Task: estimate the r2SCAN+rVV10 result for trigonal InBa₂LiTe₃ in P3̄m1, trigonal.
Answer: crystallographic density Dx 5.09 g/cm3, E_hull (compound itself excluded from the hull) 31 meV per atom and crystal binding energy relative to isolated atoms 3.81 eV/atom

When LuLiF4 (I41/a) is measured, the density is 6.15 g/cm³.
Task: estimate the r²SCAN result for tetragonal LuLiF₄ in P4̄2c, tetragonal.
Answer: crystallographic density Dx 6.26 g/cm3, E_hull (compound itself excluded from the hull) 17 meV per atom and crystal binding energy relative to isolated atoms 5.56 eV/atom